Simulation summary

crystal & space group & case & method & computed minimum direct band gap [eV] & lab value \\
\hline
LaAlO3 & #74 & (001) biaxial strain, ε = +1.2% & HSE06@PBE & 5.527 & unstrained LaAlO3 (perovskite, R-3c): band gap 5.6 eV \\
La2O2Te & #139 & (001) biaxial strain, ε = -1% & HSE06 & 3.074 & - \\
MgHgZn3S5 & #160 & - & HSE06 & 1.954 & - \\
ordered Sn0.125Si0.875C & #8 & - & HSE06@PBE & 2.621 & - \\
BaK2S2 & #164 & ε = +1% along [11-20], all other strain components zero & B3PW91 & 4.300 & - \\
Mg2HgZnSe4 & Cm & - & PBE0@PBE & 2.625 & - \\
Sc3In3AlN7 & #8 & (001) biaxial strain, ε = +2% & PBE+rVV10L & 1.372 & - \\
Na2Cu2TeO6 & #12 & - & r²SCAN+rVV10 & 1.747 & - \\
Ga2AsP & P3m1 & - & HSE06@PBE & 1.721 & GaP0.5As0.5 (alloy, F-43m): smallest direct gap 2.04 eV (polycrystal, 1e+17 carriers per cm³, 300 K, electroreflectance) \\
Cd4SSe2Te & #25 & uniaxial [010] strain of +1% & HSE06 & 1.150 & - \\
Pb2ZrTiO6 & Pmm2 & +1% biaxial strain in the (010) plane & PBE & 2.370 & - \\
cubic CaHfO3 & - & pressure: 1.5 GPa & HSEsol & 5.635 & - \\